At the PBE+D4 level, a 2D form of gallium(II) sulfide (two layers, turned 180°, S over a hollow) shows an EA of 3.9 eV.
According to PBE+D3(BJ), a 2D form of HfSSe (two layers, parallel, S over S) has an EA of 5.1 eV.
According to PBE+D3(BJ), a 2D form of ZrSSe (two layers, turned 180°, S over S) has an EA of 5.2 eV.
At the HSE06@PBE level, a sheet of PbBr2 (two layers, parallel, Br over Pb) shows an EA of 4.0 eV.
At the PBE+D3(BJ) level, a sheet of PtS2 (two layers, parallel, S over S) shows an EA of 4.6 eV.
According to HSE06@PBE, a sheet of MoTe2 (two layers, turned 180°, Te over Te) (remark: doubtful: the step to a band edge, which was taken from another method's bands, may not hold here) has an EA of 3.4 eV.
According to HSE06@PBE, a 2D form of InGaSSe (two layers, parallel, S over a hollow) (remark: doubtful) has an EA of 3.8 eV.
At the DFT-LDA level, a 2D form of germanium carbide (two layers, turned 180°, C over a hollow) shows an EA of 4.2 eV.
According to SCAN, a 2D form of tungsten disulfide (two layers, parallel, S over S) has an EA of 4.0 eV.
According to PBE+D3(BJ), a sheet of Bi2Se2Te (two layers, turned 180°, Se over Bi) has an EA of 4.7 eV.
At the r²SCAN+rVV10 level, a 2D form of WSeTe (two layers, turned 180°, Se over W) (remark: doubtful) shows an EA of 3.4 eV.
At the PBEsol+D3(BJ) level, a sheet of InGaSe2 (two layers, turned 180°, Se over a hollow) (remark: doubtful) shows an EA of 4.3 eV.
At the PBEsol+D3(BJ) level, a sheet of SnS2 (two layers, parallel, S over Sn) shows an EA of 5.8 eV.
At the revPBE level, a 2D form of indium monosulfide shows an EA of 4.4 eV.
According to DFT-LDA, a sheet of PbBi2Te4 has an EA of 4.7 eV.
At the DFT-LDA level, a sheet of BiSbSe3 (two layers, turned 180°, Se over a deeper Se) (remark: doubtful) shows an EA of 5.3 eV.
At the RPBE+D3 level, a sheet of Bi2Te3 (two layers, turned 180°, Te over Bi) (remark: doubtful) shows an EA of 4.2 eV.
According to PBE+D3(BJ), a 2D form of gallium selenide (two layers, turned 180°, Se over Ga) has an EA of 3.9 eV.
At the PW91 level, a sheet of SnBiSbTe4 (two layers, parallel, Te over Bi) (remark: doubtful) shows an EA of 4.1 eV.
According to r²SCAN+D4, a sheet of InTe (two layers, turned 180°, Te over Te) has an EA of 3.8 eV.
According to rev-vdW-DF2, a 2D form of InGaSeTe (two layers, parallel, Se over a hollow) (remark: doubtful) has an EA of 4.8 eV.
At the DFT (r2SCAN) level, a sheet of MoSSe (two layers, parallel, Se over S) (remark: doubtful) shows an EA of 5.1 eV.
According to DFT (r2SCAN), a sheet of MoSeTe (two layers, turned 180°, Te over Se) (remark: doubtful) has an EA of 5.0 eV.
At the PBE+D3 level, a 2D form of SbBiSeTe₂ (two layers, parallel, Te over Se) (remark: doubtful) shows an EA of 4.6 eV.